r2SCAN meta-GGA run on Si substituting for Mo at the Σ9 (114)[1-10] symmetric tilt grain boundary in bcc Mo, one Si atom per 0.21 nm² of boundary, pulled along its normal at 0 K with the lateral lattice held, 36-site bicrystal 4.5 Å across at its narrowest with boundaries 14 Å apart, strain counted from the clean bicrystal's length (remark: not fully relaxed) finished: largest void radius at 12% strain (measured to the nearest nucleus) = 2.5 Å, largest lateral slip between neighbouring atoms (at 12% strain) = 0.2 Å
r2SCAN meta-GGA run on interstitial P at the Σ7 (321)[-111] symmetric tilt grain boundary in bcc W, one P atom per 0.38 nm² of boundary, pulled along its normal at 0 K with the lateral lattice held, 60-site bicrystal 5.5 Å across at its narrowest with boundaries 13 Å apart, strain counted from the clean bicrystal's length (remark: not fully relaxed) finished: largest void radius at 15% strain (measured to the nearest nucleus) = 2.8 Å, largest lateral slip between neighbouring atoms (at 15% strain) = 1.6 Å